Computed values

alpha-cristobalite SiO2 (101) surface carrying 4.9 × 10¹⁴ single silanols/cm², band of the Si-O stretch of OH bonded to Si (mixed with the motion of the slab's own bonds; bend of OH bonded to Si; the higher in wavenumber of 2 such; 6 modes per cell) at the reacting site after the step Hf-O-H* + ZrCl4 → Hf-O-ZrCl3* + HCl (earlier: HfCl4 binds at O-H and loses Cl as HCl, then H2O replaces the grafted group's Cl with OH, releasing HCl (three times)), 1.6 nm² cell by r2SCAN+rVV10 (remark: not checked against measurements; the product may have lower forms) → infrared intensity per cell for polarization perpendicular to the surface 110 km/mol
β-Si3N4(0001) with 6.0 NH2 and 6.0 NH per nm², band of the rock of NH2 bonded to Si (mixed with the antisymmetric Si-N stretch of NH bonded to two Si; 3 modes per cell) at the reacting site before the step N-H* + Hf(OMe)4 → N-Hf(OMe)3* + MeOH, 1.5 nm² cell by PBEsol (remark: not checked against measurements; less sure, as it couples to atoms that were held) → infrared intensity per cell for polarization perpendicular to the surface 4.3 km/mol
hydroxyl-terminated α-Al2O3(0001) (15.3 μ-OH/nm²), band of the twist of CH2 bonded to two C (one mode per cell) at the reacting site after the step O-H* + Si(nPr)Cl3 → O-Si(nPr)Cl2* + HCl, 1.4 nm² cell by PBEsol (remark: not checked against measurements; the product may have lower forms) → infrared intensity per cell for polarization perpendicular to the surface 0.0 km/mol
H-terminated Si(110) (apart from the reaction site), band of the umbrella of GeH3 bonded to Ge (mixed with the umbrella of GeH3 bonded to Si; one mode per cell) at the reacting site after the step Ge2H6(g) → GeH3* + GeH3* (at two bonded surface atoms (bare Si and bare Ge)), 1.3 nm² cell by rev-vdW-DF2 (remark: not checked against measurements; the product may have lower forms) → infrared intensity per cell for polarization perpendicular to the surface 8.0 km/mol
aminated monoclinic HfO2(001), with 3.8 bridging NH2 and 3.8 bridging OH per nm², band of the O-H stretch of hydrogen-bonded OH bonded to two Hf (one mode per cell) at the reacting site before the step N-H* + SiMe3(NMe2) → N-SiMe3* + HNMe2, 1.1 nm² cell by r2SCAN+rVV10 (remark: not checked against measurements) → infrared intensity per cell for polarization perpendicular to the surface 1.5 km/mol
clean Ru(0001) surface, band of the symmetric W-F stretch of F bonded to Ru and W (one mode per cell) at the reacting site after the step WF6 → WF5* + F*, 1.0 nm² cell by r2SCAN+rVV10 (remark: not checked against measurements; the product may have lower forms) → infrared intensity per cell for polarization perpendicular to the surface 5.2 km/mol
amorphous InGaZnO4 surface carrying 6.9 × 10¹⁴ OH/cm², band of the O-H stretch of OH bonded to Ga (one mode per cell) at the reacting site after the step O-SiH2(NEt2)* + H2O → O-SiH2(OH)* + HNEt2 (earlier: SiH2(NEt2)2 binds at O-H and loses NEt2 as HNEt2), 1.2 nm² cell by rev-vdW-DF2 (remark: not checked against measurements; one small patch, and a learned potential made the glass; the product may have lower forms) → infrared intensity per cell for polarization perpendicular to the surface 0.0 km/mol
hydroxylated hexagonal La2O3(0001), with 10.0 OH per nm², band of the O-H stretch of weakly hydrogen-bonded OH bonded to three La (2 modes per cell) at the reacting site after the step O-H* + MoO2Cl2 → O-MoO2Cl* + HCl, 1.2 nm² cell by r2SCAN+rVV10 (remark: not checked against measurements; one of several forms of this termination; the product may have lower forms) → infrared intensity per cell for polarization perpendicular to the surface 34 km/mol